When the second intermediate in Zr–O bond cleavage of Zr(OH)3-OZr(OH)3 (ZrO2 cluster model) by HF in water (6 further explicit waters, etchant at 1 mol/L, a path on which the metal first binds the new group; at this point: with the bond whole and a new group other than water on the metal) is calculated with B3LYP-D4/C-PCM, the r(Zr–O_leaving) is 2.154 Å, the Zr-F bond length (entering group) is 2.017 Å and the angle between the newly formed bond and the leaving-group bond is 163 degrees.
When the first transition state in the aqueous cleavage of the Zr-O bond of ZrF3-OSi(OH)3 (a cluster model of a silicate of Zr) by F⁻ (3 further explicit waters, etchant at 1 mol/L, a path on which the metal first binds the new group; at this point: Zr-F forms) is calculated with B3LYP-D4/C-PCM, the r(Zr–O_leaving) is 2.013 Å, the imaginary frequency (absolute value) is 108 cm⁻¹, the forming Zr–F bond distance is 2.854 Å and the ∠(forming bond, bond to LG) is 76 degrees.
We ran B3LYP-D4/C-PCM on the third intermediate in the aqueous cleavage of the Zr-O bond of Zr(OH)3-OZr(OH)3 (a cluster model of ZrO2) by two HF (3 further explicit waters, etchant at 1 mol/L, its parts already together, a path on which the metal first binds the new group; at this point: with the bond whole and a new group other than water on the metal) and found that its r(Zr–O_leaving) is 2.169 Å.
We ran B3LYP-D4/C-PCM on the first transition state in the aqueous cleavage of the Zr-O bond of Zr(OSiH3)2(OH)-OSiH3 (a cluster model of a silicate of Zr) by H2O2 (keeping its O-O bond) (3 further explicit waters, etchant at 1 mol/L, a path on which the metal first binds the new group; at this point: Zr-O forms) and found that its r(Zr–O_leaving) is 1.965 Å, its imaginary frequency (absolute value) is 98 cm⁻¹, its forming Zr–O bond distance is 3.099 Å and its ∠(forming bond, bond to LG) is 174 degrees.
When the fourth transition state in the aqueous cleavage of the Zr-O bond of ZrF3-OZr(OH)3 (a cluster model of ZrO2) by H2O2 (keeping its O-O bond) (3 further explicit waters, etchant at 1 mol/L, a path on which the metal first binds the new group; at this point: Zr-O breaks) is calculated with B3LYP-D4/C-PCM, the r(Zr–O_leaving) is 2.974 Å and the imaginary frequency (absolute value) is 112 cm⁻¹.
When the third intermediate in the aqueous cleavage of the Zr-O bond of Zr(OH)2F-OZr(OH)3 (a cluster model of ZrO2) by H2O2 (keeping its O-O bond) (3 further explicit waters, etchant at 1 mol/L, a path on which the metal first binds the new group; at this point: with the bond whole and a new group other than water on the metal) is calculated with B3LYP-D4/C-PCM, the r(Zr–O_leaving) is 1.971 Å.
When the third transition state in the aqueous cleavage of the Zr-O bond of Zr(OH)2F-OZr(OH)3 (a cluster model of ZrO2) by H3PO4 (3 further explicit waters, etchant at 1 mol/L, a path on which the metal first binds the new group; at this point: Zr-O breaks) is calculated with B3LYP-D4/C-PCM, the r(Zr–O_leaving) is 3.250 Å and the imaginary frequency (absolute value) is 83 cm⁻¹.